Computed values

Nd replacing Ca in CaFNSr (R3m, #160) was studied in r2SCAN with HSE06 band edges, where its unpaired electrons outside 4f shells (charge +1) equals 0.00 and its unpaired electrons outside 4f shells (charge 0) equals 1.

A random alloy of Hf0.75V0.25N (Fm-3m) was studied in DFT (r2SCAN), where its volume equals 11.2 Å³ per atom.

Within r2SCAN with HSE06 band edges, a vacancy on the Si sublattice in AgCuHgSe₄Si (I4̄, #82) (remark: further charges may be stable) is found to have an emission width at 300 K (hole capture at charge +1) of 0.24 eV.

Within r2SCAN+rVV10, a (110) slab of PoYb (Fm3̄m, #225) (top layer a half layer of PoYb, then PoYb) is found to have a tensile surface stress averaged over directions of 0.4 N/m.

The (100) surface of GaCrNbO6 (P42nm) (ending in 3 O over GaCrNb) was studied in DFT (r2SCAN), where its tensile surface stress averaged over directions equals 0.8 N/m.

In experiments on O2Zr (phase not stated), the electron affinity is 2.4 eV. Within DFT (r2SCAN), a (001) slab of antipolar orthorhombic O₂Zr (top layer O, then O and Zr, from the bulk band edges) is found to have an electron affinity of 3.82 eV.

Within hybrid DFT (HSE06), a Mg self-interstitial in Mg₄O₉Sb₂ (P3̄c1, #165) (remark: further charges may be stable) is found to have a transition level above valence band (+2/+1) of 4.20 eV and a transition level below conduction band (+2/+1) of 0.63 eV.

C replacing O paired with Ge replacing Ga in β-Ga₂O₃ was studied in hybrid DFT (HSE06), where its net spin moment (charge +1) equals 0 μB, its net spin moment (charge 0) equals 1 μB and its net spin moment (charge -1) equals 0 μB.